Computed values

r2SCAN ΔSCF on r2SCAN+rVV10 geometries run on hydroxylated α-cristobalite SiO2(101) (single silanols, 4.9 OH/nm²), N atom (in C7H13N2Zr; bonded to 2 H and Zr; accepting an H bond from O) of the adsorbed product of the step O-Zr(C5H5)(NMe2)2* + NH3 → O-Zr(C5H5)(NH2)(NMe2)* + HNMe2 (earlier: ZrCp(NMe2)3 binds at O-H and loses NMe2 as HNMe2), adsorbate coverage of 0.61 per nm² (remark: its lab check passed, but had no case like this; the product may have lower forms) finished: N 1s core ionization energy (relative to the vacuum level of the surface with no adsorbate, calibrated using one experimental peak) = 403.36 eV